| crystal | symmetry | functional | remark | result | lab value |
|---|---|---|---|---|---|
| triclinic NaEu(C₂O₄)(SO₃)·3H₂O | P-1, #2 | PBEsol+U | - | clamped-ion dielectric permittivity ε(∞) 2.76; ionic contribution to the dielectric constant 3.57; n 1.66; refractive index anisotropy (Δn) 0.070; reflectance in the transparent region below the gap 0.062; electronic contribution to the polarizability 19.6 Å³ per formula unit | - |
| CoCl2·H2O | Pna21 | HSE06 | - | clamped-ion dielectric permittivity ε(∞) 3.01; n 1.74; refractive index anisotropy (Δn) 0.076; reflectance in the transparent region below the gap 0.072; electronic contribution to the polarizability 8.20 Å³ per formula unit | - |
| tetragonal SrMg₃SiN₄ | I4₁/a, #88 | r2SCAN | - | clamped-ion dielectric permittivity ε(∞) 4.66; ionic contribution to the dielectric constant 12.3; n 2.16; refractive index anisotropy (Δn) 0.061; reflectance in the transparent region below the gap 0.135; electronic contribution to the polarizability 14.7 Å³ per formula unit | - |
| Mg2ScSbO6 | R3 | HSE06 | - | clamped-ion dielectric permittivity ε(∞) 3.52; n 1.88; refractive index anisotropy (Δn) 0.012; reflectance in the transparent region below the gap 0.093; electronic contribution to the polarizability 12.0 Å³ per formula unit | - |
| rhombohedral Zn₂FeCr₃O₈ | R-3m, #166 | r2SCAN+U and HSE06 | - | clamped-ion dielectric permittivity ε(∞) 4.47; ionic contribution to the dielectric constant 6.04; n 2.11; refractive index anisotropy (Δn) 0.014; reflectance in the transparent region below the gap 0.128; electronic contribution to the polarizability 18.7 Å³ per formula unit | - |
| rhombohedral LiScS₂ | R-3m, #166 | HSE06 | - | clamped-ion dielectric permittivity ε(∞) 5.77; n 2.40; refractive index anisotropy (Δn) 0.274; reflectance in the transparent region below the gap 0.170; electronic contribution to the polarizability 10.5 Å³ per formula unit | - |
| tetragonal WMo₂O₆ | P4₂/mnm, #136 | r2SCAN+U and PBEsol+U | - | clamped-ion dielectric permittivity ε(∞) 6.76; ionic contribution to the dielectric constant 11.2; n 2.60; refractive index anisotropy (Δn) 0.058; reflectance in the transparent region below the gap 0.198; electronic contribution to the polarizability 16.8 Å³ per formula unit | - |
| monoclinic BaSnV₂O₈ | C2/m, #12 | r2SCAN | - | clamped-ion dielectric permittivity ε(∞) 3.43; ionic contribution to the dielectric constant 7.77; n 1.85; refractive index anisotropy (Δn) 0.072; reflectance in the transparent region below the gap 0.089; electronic contribution to the polarizability 20.3 Å³ per formula unit | - |
| Sr4RuO6 | R-3c | HSE06 | - | clamped-ion dielectric permittivity ε(∞) 4.12; n 2.03; refractive index anisotropy (Δn) 0.058; reflectance in the transparent region below the gap 0.116; electronic contribution to the polarizability 19.8 Å³ per formula unit | - |
| triclinic Ca₂Mg(PO₄)₂·2H₂O | P-1, #2 | r2SCAN | - | clamped-ion dielectric permittivity ε(∞) 2.72; ionic contribution to the dielectric constant 5.39; n 1.65; refractive index anisotropy (Δn) 0.042; reflectance in the transparent region below the gap 0.060; electronic contribution to the polarizability 16.1 Å³ per formula unit | refractive index 1.657 (collinsite, single crystal, at 589 nm, greatest principal value, may contain some Fe) |
| cubic MgTiIrAl | F-43m, #216 | HSE06 | - | clamped-ion dielectric permittivity ε(∞) 17.3; n 4.16; refractive index anisotropy (Δn) 0.000; reflectance in the transparent region below the gap 0.375; electronic contribution to the polarizability 12.1 Å³ per formula unit | - |
| BaPt(BO3)2 | R-3 | HSE06 | - | clamped-ion dielectric permittivity ε(∞) 3.75; n 1.94; refractive index anisotropy (Δn) 0.251; reflectance in the transparent region below the gap 0.102; electronic contribution to the polarizability 14.3 Å³ per formula unit | - |
| tetragonal Ag₂MnF₆ | P4₂/mnm, #136 | r2SCAN+U and HSE06 | has imaginary modes | clamped-ion dielectric permittivity ε(∞) 3.21; ionic contribution to the dielectric constant 2.81; n 1.79; refractive index anisotropy (Δn) 0.059; reflectance in the transparent region below the gap 0.080; electronic contribution to the polarizability 13.3 Å³ per formula unit | - |
| monoclinic Pb₂WO₅ | C2/m, #12 | r2SCAN | - | clamped-ion dielectric permittivity ε(∞) 4.20; ionic contribution to the dielectric constant 13.8; n 2.05; refractive index anisotropy (Δn) 0.111; reflectance in the transparent region below the gap 0.118; electronic contribution to the polarizability 17.4 Å³ per formula unit | - |
| Cs2CdBr4 | P21/c | HSE06 | - | clamped-ion dielectric permittivity ε(∞) 2.84; n 1.69; refractive index anisotropy (Δn) 0.031; reflectance in the transparent region below the gap 0.065; electronic contribution to the polarizability 24.9 Å³ per formula unit | - |
| C8H8Br2CoN2S2 | C2/c | HSE06 | - | clamped-ion dielectric permittivity ε(∞) 3.63; n 1.90; refractive index anisotropy (Δn) 0.478; reflectance in the transparent region below the gap 0.097; electronic contribution to the polarizability 33.0 Å³ per formula unit | - |